Simulation summary

hydroxylated m-ZrO₂(-111) (4.5 bridging OH/nm²) after adsorption of 4.5 HCl/nm² (1.33 nm² slab cell) was studied in r2SCAN+rVV10 (remark: a rebuilt layer, which a real surface needn't reach), where its mean Bader charge (added Cl bonded to 1 Zr) equals -0.69 e and its mean Cl-Zr bond length (added Cl bonded to 1 Zr) equals 2.524 Å. initially bare Si0.5Ge0.5(100), with buckled dimers (p(2×2)), after adsorbing 6.5 F per nm² (1.23 nm² slab cell) was studied in r2SCAN+rVV10 (remark: a rebuilt layer, which a real surface needn't reach; one random arrangement of the alloy), where its mean Bader charge (added F bonded to 1 Si) equals -0.87 e and its mean F-Si bond length (added F bonded to 1 Si) equals 1.594 Å. GaN(0001) after 7.6 HCl per nm² adsorb on a surface having three Ga–OH and one Ga–H₂O per four top-layer Ga atoms (1.05 nm² slab cell) was studied in r2SCAN+rVV10 (remark: a rebuilt layer, which a real surface needn't reach; the polar slab has an unscreened field; the starting surface has a lower form), where its mean Bader charge (added Cl bonded to 1 Ga) equals -0.61 e and its mean Cl-Ga bond length (added Cl bonded to 1 Ga) equals 2.169 Å. initially bare TiN(100), after replacing 5.6 N per nm² by 3 Cl each (0.71 nm² cell) was studied in r2SCAN+rVV10 (remark: a rebuilt layer, which a real surface needn't reach), where its mean Bader charge (added Cl bonded to 2 Ti, with at least one of those over 0.6 Å above it) equals -0.65 e and its mean Cl-Ti bond length (added Cl bonded to 2 Ti, with at least one of those over 0.6 Å above it) equals 2.475 Å. Within r2SCAN+rVV10, a rearranged form of bare β-Ga2O3(010), after adsorbing 10.2 HCl per nm² (1.37 nm² cell) (remark: a rebuilt layer, which a real surface needn't reach) is found to have a mean Bader charge (added Cl bonded to 1 Ga) of -0.60 e and a mean Cl-Ga bond length (added Cl bonded to 1 Ga) of 2.191 Å. Within r2SCAN+rVV10, a rearranged form of fluorinated rutile TiO2(110), with terminal F and bridging F, after replacing 5.2 O per nm² by 2 F each (1.15 nm² slab cell) (remark: a rebuilt layer, which a real surface needn't reach; sensitive to the slab's thickness) is found to have a mean Bader charge (added F bonded to 2 Ti) of -0.71 e and a mean F-Ti bond length (added F bonded to 2 Ti) of 1.991 Å. Within r2SCAN+rVV10, reconstructed hydroxylated hexagonal La₂O₃(0001) (OH-terminated) with 7.5 OH/nm² replaced by F (1.20 nm² slab cell) is found to have a mean Bader charge (added F bonded to 3 La) of -0.82 e and a mean F-La bond length (added F bonded to 3 La) of 2.502 Å. Within r2SCAN+rVV10, the surface obtained by adsorbing 1.5 HF per nm² on the bare (111) face of bixbyite-structured Y₂O₃ (1.94 nm² slab cell) is found to have a mean Bader charge (added H bonded to 1 O) of 0.56 e and a mean H-O bond length (added H bonded to 1 O) of 0.961 Å.